First-principles data

Within MACE-MPA-0 (machine-learned potential), InB7P6As2 (P3m1) is found to have a lowest optical-branch frequency at the BZ center (negative for an imaginary mode) of 23.26 cm-1.
ZrTa7 (P4/mmm, #123) was studied in EAM (force field), where its lowest optical-branch frequency at the BZ center (negative for an imaginary mode) equals 83.04 cm-1.